Computed values

CCSD(T)//ωB97X-D3(BJ) run on HfF₄⁻ formation from gaseous HfF₄(OH₂) by electron-induced dipolar dissociation with loss of H₂O⁺ (remark: not checked against measurements) finished: thermochemical reaction threshold ΔE(0 K) = 12.88 eV
r2SCAN+rVV10 run on reconstructed SrO-terminated tetragonal SrTiO₃(001) after hydroxylation, with bridging OH on two Sr and lattice OH, carrying 5.0 adsorbed HCl per nm², removal of one surface atom as H2O(g), 1.21 nm² cell (remark: not checked against measurements; a rebuilt layer, which a real surface needn't reach; an upper bound) finished: lowest removal energy found among the sites, with any ligands supplied by the surface = 0.80 eV
HSE06 + one-dimensional multiphonon theory run on α-Al2O3 (R-3c), Co on Al's site, net spin 1 μB at charge +1 and 0 μB at charge 0 (remark: such values missed their lab check badly, and real capture can be far faster) finished: hole capture cross-section σp at room temperature via direct multiphonon emission, defect charge q = 0 before capture = 1.3e-15 cm², hole capture cross-section σp at 150 K via direct multiphonon emission, defect charge q = 0 before capture = 1.8e-15 cm², hole capture cross-section σp at 450 K via direct multiphonon emission, defect charge q = 0 before capture = 1e-15 cm², direct multiphonon rate coefficient for hole capture at room temperature into the defect with initial charge q = 0 = 1e-08 cm³/s, local Arrhenius activation energy of the cross-section for capturing a hole at charge 0, near 300 K = -0.01 eV
r2SCAN molecular dynamics run on fluorinated monoclinic HfO₂(001) surface with 7.6 bridging fluorine atoms per square nanometre, recoil ejection of HfF2 from the surface, kick along the outward normal to the group HfF2 as a whole with ligands that it shared with its neighbours, which has 4 Hf-O and 2 F-Hf bonds to the surface and whose Hf lies 1.13 Å below the highest atom, 1.06 nm² cell at 0 K (remark: not checked against measurements) finished: estimated final outward KE of escaped HfF₂O following a recoil of 15.99 eV = 0.84 eV, estimated final outward KE of escaped HfF₂O following a recoil of 17.04 eV = 2.48 eV, estimated final outward KE of escaped HfF₂O following a recoil of 19.36 eV = 5.01 eV, estimated final outward KE of escaped HfF₂O following a recoil of 25 eV = 10.53 eV
r2SCAN+rVV10 run on 5-atom tungsten nucleus on the clean RuAl(110) surface, lowest form found, unreacted with the surface (remark: this method missed its lab check; the program warned about an electronic state; the slab's magnetism may be an artefact) finished: energy gain per atom on clustering of isolated adatoms (positive if clustering is favorable) = 0.48 eV, ΔE for detaching one adatom to infinite separation on the surface = 1.25 eV, excess energy per atom relative to the bulk metal = 1.62 eV, per-atom atomization energy of the supported cluster, to free atoms and the bare surface = 6.73 eV, energy to split into supported clusters of 3 and 2 atoms = 1.51 eV
r2SCAN ΔSCF on r2SCAN+rVV10 geometries run on bare GaN(10-10), Hf atom (bonded to 4 Cl, and to 2 N of the surface) of intact adsorbed HfCl4, coverage 1.01 per nm² (remark: its lab check passed, but had no case like this; its calibration, in a metal, may not carry over; less sure, as electrons probably drifted into a level that the hole pulls down; less sure for a transition metal in a compound) finished: Hf 4f7/2 binding energy (referenced to the vacuum level of the adsorbate-free surface, calibrated to one measured line) = 22.28 eV
r2SCAN ΔSCF on HSE06 geometries run on Si(111) with an overlayer of SiO₂, O atom (bonded to 2 Si at 1.64 to 1.66 Å with an angle of 137°; 1.7 Å from the defect's centre; 1.9 Å into the amorphous SiO2 from the interface) at a Si dangling bond (backed by two O and one Si) (charge 0; spin moment 1 μB; 1.4 Å into the amorphous SiO2 from the interface) in a stack (remark: atoms' shifts narrowly missed their lab check; one small model of the interface; the mean of any spin-split line) finished: O 1s core-level shift with respect to the mean binding energy in the interior of a-SiO₂ without the defect = -0.82 eV
LC-ωPBE-D3(BJ)/SMD//B3LYP-D4 run on HF₂⁻ attack on a Sc(OH)F(H₂O)-OSc(OH)₂(H₂O) cluster representing Sc₂O₃ with Sc–O bond rupture in aqueous medium, 3 further explicit waters, etchant at 1 mol/L, a path on which the metal first binds the new group (remark: this method missed its lab check; in ωB97M-V/SMD it lies below a neighboring minimum, so is no barrier from that side; includes the metal's uptake of water; the metal may hold too few waters; forms with a further bridge, which can be much lower, were left out) finished: TS3 Gibbs energy vs. free reactants (2 H transfers, 25 °C) = -100.5 kJ mol⁻¹
HSE06 ΔSCF on r2SCAN geometries run on amorphous oxide of In and Ga in the atomic ratio 2:1, Ga atom (neighbours O at 1.84, 1.88 and 1.92 Å; H at 1.53 Å; nearest metal In at 3.15 Å; 1.53 Å from the defect) at an O vacancy holding two H (charge 0; as two H on metals; the missing O was bonded to 1 In and 2 Ga; nearest metals Ga at 2.0 Å, Ga at 2.1 Å, In at 2.4 Å, In at 2.9 Å and Ga at 3.6 Å) (remark: not checked against measurements; a learned potential made the glass) finished: Ga 2p core-level binding energy shift relative to the Ga average in the defect-free film = -0.09 eV
DFT (r2SCAN) run on excess Pt atom in non-crystalline HfO₂, charge +1, mean over cells' lowest sites (remark: this method missed its lab check; a learned potential made the glass) finished: distance from Pt to its nearest neighbor = 2.06 angstrom
B3LYP-D4/C-PCM with no outer waters run on [Pd(C₂H₄NO₂)(OH)(H₂O)] in aqueous solution, square planar, singlet, ligand bound by 1 amine N and 1 carboxyl O; ligand, in any protonation state: glycinate finished: maximum harmonic frequency ω_max = 3798 1/cm
r2SCAN+rVV10 run on wurtzite ZnS with Cd on 8.33% of the cation sites, stress-free, one quasi-random Zn44Cd4S48 cell finished: mean Born effective charge of Zn, ⊥ c = 1.93 e, Z*33(Zn), mean, with axis 3 along c = 2.03 e, mean Born effective charge of Cd, ⊥ c = 2.03 e, Z*33(Cd), mean, with axis 3 along c = 2.13 e, mean Born effective charge of S, ⊥ c = -1.94 e, Z*33(S), mean, with axis 3 along c = -2.04 e
hybrid DFT (HSE06) run on HZO (HfZrO₄) (Pc), substitutional Al on the Zr site adjacent to substitutional N on the O site (Al(Zr)–N(O)), polar orthorhombic phase, Hf and Zr in alternate (001) planes, charge -1, spin 1/2, on the O site with 1 Hf and 2 Zr at a mean 2.11 Å, about C1 symmetry, nucleus: O with 2 Hf at 2.05 to 2.12 Å and 1 Zr at 2.16 Å, 2.88 Å from the atom with the most spin finished: integrated p spin density inside the atomic PAW sphere = 0.015 electrons
DFT (r2SCAN) run on amorphous oxide of In and Zn in the atomic ratio 5:1, In atom (neighbours O at 2.09, 2.10, 2.14, 2.18 and 2.24 Å; nearest metal In at 3.17 Å; 2.1 Å from the defect) at an O vacancy (charge +2; the missing O was bonded to 4 In; nearest metals In at 2.1 Å, In at 2.4 Å, In at 2.6 Å, In at 3.1 Å and In at 3.1 Å) (remark: not checked against measurements; a learned potential made the glass; without the cell's charged background, about 0.2 eV higher per unit of positive charge; with the core hole its sign may differ) finished: initial-state In 1s binding energy relative to the average for indium in the defect-free film = 0.59 eV, initial-state indium 1s core-electron binding energy minus that of the same atom without the defect = 0.34 eV
PW6B95-D3(BJ)//ωB97X-D3(BJ) run on ligand-exchange pathway from Al(C₂H₅)(CH₃)Cl + Zn(C₂H₅)₂ to Al(C₂H₅)₂Cl + Zn(C₂H₅)(CH₃) in the gas phase (remark: not checked against measurements; the saddle lies below the separated products) finished: Δ‡H at 298 K (singlet PES, referenced to separated reactants) = -63.2 kJ mol⁻¹
ωB97M-V/SMD//B3LYP-D4 run on second saddle point along the reaction coordinate for Ga–N cleavage by HF₂⁻ in water (GaN modeled as a GaF₂(H₂O)-NHGa(OH)₂(H₂O) cluster), 3 further explicit waters, etchant at 1 mol/L, a path on which the metal first binds the new group; at this point: Ga-F forms finished: Ga-N WBO (bond to leaving group) = 0.57, IAO charge on the central Ga atom = 1.47 e, IAO charge on the leaving N = -0.95 e, Wiberg index of the developing Ga···F bond = 0.09
rev-vdW-DF2 run on oxygen ingress at the (10-11) face of ruthenium, 1.5 O atoms/nm², from its most stable site on the surface to that up to 2.15 Å deep (remark: this method missed its lab check) finished: overall ΔE‡ (no ZPE correction) = 3.21 eV, ZPE correction to the activation energy = -0.02 eV, pre-exp. factor (300 °C) = 6.3e+12 s⁻¹
PBEsol ΔSCF on HSE06 geometries run on Si3N4 on the polar faces of Al0.25Ga0.75N, Al atom (bonded to 3 N at 1.85 to 1.89 Å; 2.0 Å from the defect's centre; 5.8 Å into the Al0.25Ga0.75N from the interface at the metal face (0001) of Al0.25Ga0.75N) at an N vacancy (charge +1; 5.8 Å into the Al0.25Ga0.75N from the interface at the N face (000-1) of Al0.25Ga0.75N) in a stack (remark: atoms' shifts narrowly missed their lab check; one small model of the interface; the frozen core made Al's shifts 12% off in test molecules) finished: Al 2p core-level shift (CLS) from the mean binding energy inside the Al₀.₂₅Ga₀.₇₅N in the absence of the defect = 0.56 eV, initial-state component of the Al 2p binding-energy shift, referenced to the average peak position inside the pristine Al₀.₂₅Ga₀.₇₅N = 0.94 eV, final-state contribution to the Al 2p binding-energy shift relative to the mean line inside defect-free Al₀.₂₅Ga₀.₇₅N = -0.38 eV
r2SCAN+rVV10 on rescaled r2SCAN geometries run on titanium disilicide (TiSi₂) (Fddd), bound I–vacancy pair, with the vacancy on the Si site,, I next to 5 Ti and 9 Si, including the vacancy's formation, I taken from HI with release of H2, removed Si referred to the pure element (remark: not checked against measurements) finished: E_sol (no ZPE) = 2.47 eV, solution energy including r2SCAN zero-point energy = 2.49 eV
RPBE//rev-vdW-DF2 run on deposition of solid Pt from one PtF₆(g) and 3 H₂O(g), releasing 3/2 O₂(g) and 6 HF(g) (remark: this method missed its lab check, putting depositions too far uphill) finished: electronic reaction energy ΔEr = -1.49 eV, ΔrG at 200 °C, pi = 1 bar for every gas = -3.93 eV, ΔrG at 300 °C, pi = 1 bar for every gas = -4.40 eV, ΔrG at 400 °C, pi = 1 bar for every gas = -4.87 eV
DD-r2SCAN run on alpha-quartz silica (P3₂21), substitutional Tc on the Si site (Tc(Si)), net spin 3 μB at charge -2 and 4 μB at charge -3, in a metastable form at charge -2 (remark: an unsure charge correction; such values missed their lab check) finished: emission linewidth at 0 K for hole capture by the -3 charge state = 0.62 eV
LC-ωPBE-D3(BJ)/SMD//B3LYP-D4 run on wet-etch step in which H₃PO₄ in water breaks the Si-O bond of the SiO₂ cluster model SiF₃-OSiH₃, 1 further explicit water, etchant at 1 mol/L, an alternative to the lowest path found, associative path (remark: this method missed its lab check) finished: activation free energy at 25 °C (largest rise from the reactants or any earlier minimum) = 56.7 kJ mol⁻¹
HISS run on near-interfacial V_O defect with one F atom added, a-Al₂O₃ on a-SiO₂, 0.5 Å into the amorphous Al2O3 from interface 2 (remark: one site in one model; includes a wider rearrangement of the stack; not checked against measurements) finished: E_bind of F (isolated-atom reference, positive = stable against loss of the atom), same charge +1 with and without the atom = 7.52 eV
harmonic transition-state theory on RPBE//rev-vdW-DF2 run on elementary step CH₃CH₂I* ⟶ CH₂CH₂I* + H* on a Rh(111) surface precovered with hexafluoroacetylacetonate at 1.3 nm⁻², 1.57 nm² cell, hfac: hexafluoroacetylacetonate (remark: further bonds break past the saddle) finished: log10(k1/s⁻¹), forward step, T = 200 °C = 3.2, log10(k1/s⁻¹), forward step, T = 300 °C = 4.9, log10(k1/s⁻¹), forward step, T = 400 °C = 6.1
r2SCAN+rVV10 run on shorted ZrO₂ FeCAP (Pca21 phase, (001) orientation) with RhAl(110) on both sides, 8 cation planes thick, CsCl-type RhAl strained to fit the film, abrupt single-domain model, polarization counted from cubic fluorite, polarized from bottom to top, with one O moved from the film's outermost layer into the electrode at the top interface, one per 80 Å², neutral cell (remark: not checked against measurements; an electrode reconstructed; the defect may be spread over several sites) finished: electrons transferred from defect to bottom-electrode atoms (Bader) = -0.21, electron donation from the defect to the top electrode (TE) atoms by Bader partitioning = -0.47, Bader charge of the shifted O atom = -1.49 e, depth of the moved O inside the electrode, from its first metal plane = 1.11 angstrom
r2SCAN+rVV10 run on Br/Si(111) at a coverage of one Br on every top-layer Si atom, etch step (*Si)3SiBr + H2O(g) + H2O(g) → (*Si)3Si(OH) + HBr(g) + H2O(g) (H2O replacing Br, with a second H2O as the proton's relay), 1.15 nm² cell finished: equilibrium length of the product's new Si-O bond = 1.64 angstrom
rev-vdW-DF2 run on the reaction C2H5* → C2H4* + H* on Si-terminated Mo5Si3(110) (remark: not checked against measurements) finished: reaction energy with each species adsorbed separately = -0.35 eV
LAK with a full core hole on r2SCAN geometries run on amorphous oxide of Ga and Zn in the atomic ratio 5:1, O atom (of those within 4 Å) whose 1s level changes most at an O vacancy (charge +2) (remark: such values missed their lab check; a learned potential made the glass; some sites include a lasting rearrangement of the glass) finished: site-averaged O K-edge XANES centroid for O coordinated by 3 Ga (20 sites, range 528–548 eV, broadening 1 eV, aligned to the experimental ZnO peak) = 538.61 eV, mean O K-edge absorption centroid energy of the 5 O atoms bonded to 3 Ga and 1 Zn (window 528–548 eV, broadening 1 eV, energy scale calibrated to the measured peak of ZnO) = 538.64 eV, chemical shift of the O K-edge NEXAFS onset from the same atom's defect-free value, mean across 35 sites = -0.03 eV, O K-edge XANES onset shift vs. the same atom without the defect (min of 35 sites) = -1.44 eV, defect-induced shift of the O K-edge XAS onset for the same atom (highest of 35 sites) = 1.07 eV, O K-edge NEXAFS onset shift scatter (1σ, N = 35 sites) = 0.57 eV
G0W0@ωB97X-D3(BJ)//ωB97X-D3(BJ) run on gaseous FeCpH(CO)2, name: dicarbonyl(cyclopentadienyl)hydridoiron (remark: not checked against measurements) finished: ionisation energy of occupied level 13, counted from the highest, degenerate levels grouped = 18.1 eV, ionisation energy of occupied level 14, counted from the highest, degenerate levels grouped = 18.4 eV, ionisation energy of occupied level 15, counted from the highest, degenerate levels grouped = 18.5 eV, ionisation energy of occupied level 16, counted from the highest, degenerate levels grouped = 18.8 eV, ionisation energy of occupied level 17, counted from the highest, degenerate levels grouped = 23.1 eV, ionisation energy of occupied level 18, counted from the highest, degenerate levels grouped = 27.6 eV
ωB97M-V/SMD//B3LYP-D4 with 12 explicit outer waters run on aqueous equilibrium [Ag(SO4)(H2O)3]⁻ ⇌ [Ag(SO4)(OH)]²⁻ + 2 H2O + H⁺, ligand, in any protonation state: sulfate (remark: this method missed its lab check; the method's mean absolute error on like measurements is 1.6 log units) finished: pK_a at 25 °C = 9.6, ΔG° of reaction at 25 °C = 54.9 kJ mol⁻¹
harmonic transition-state theory on optB88-vdW//rev-vdW-DF2 run on elementary step acac* → CH₃CCHC(CH₃)O* + O* on Ni₂Al₃(10-11) (Al-terminated), acac: acetylacetonate (remark: the same calculation in rev-vdW-DF2 missed its lab check on barriers) finished: log10(k1/s⁻¹), forward step, T = 200 °C = 11.3, log10(k1/s⁻¹), forward step, T = 300 °C = 11.5, log10(k1/s⁻¹), forward step, T = 400 °C = 11.6, log10 of the site-normalized backward rate constant in s⁻¹ at unit coverages, 300 °C = -0.2
PBEsol ΔSCF on r2SCAN geometries run on hexagonal boron nitride, substitutional C on the B site adjacent to substitutional Mg on the B site (C(B)–Mg(B)), at the measured lattice, charge 0, atom: C with 3 N at 1.30 to 1.41 Å, part of the defect (remark: such values missed their lab check) finished: C 1s core-level shift with respect to C_N in the -1 charge state = 8.07 eV